Simulation summary

compound, space group, system, theory, remark, result
Cd2Bi2S4IBr, Cm, (001)-plane biaxial strain: +3.6%, optB88-vdW, -, hole effective mass (harmonic mean over directions) 1.258 m_e
W4GaAlC2, P-6m2, -1% uniaxial strain along [0001], PBEsol, -, mean atomic volume 13.1 Å³ per atom
CuTe, Fm-3m, -, LDA, doubtful: it includes the strain energy of another functional's geometry, relative total energy (Pmmn phase taken as zero) 62.41 meV/atom
InB2N3, Fmm2, -, LDA, doubtful: it includes the strain energy of another functional's geometry, formation enthalpy -0.77 eV atom⁻¹